Calculated properties

1. Ge3Si3C2 in Pmm2, -1.2% uniaxial strain along [001]: r2SCAN (remark: doubtful: the gap is so narrow that the bands may be crossed or inverted) calculated bandgap 0.1 eV
2. ordered Ta$_{0.5}$Nb$_{0.5}$As in Imm2, +1.2% isotropic strain within the (001) plane: r2SCAN calculated bandgap 0.0 eV